DFT results

HSE06 with spin–orbit coupling predicts that p-type carriers in LuCuO2 (R-3m) has a max. power factor/τ (T = 300 K) of 36 ×10¹⁰ W/(m K² s), a max. power factor/τ (T = 600 K) of 72 ×10¹⁰ W/(m K² s) and a max. power factor/τ (T = 900 K) of 98 ×10¹⁰ W/(m K² s).